First-principles data

Within DFT (PBE), Nb5VSn2 (P-4m2) is found to have a mixing energy relative to V₃Sn and Nb₃Sn in the Pm-3n structure of 21.51 meV atom⁻¹.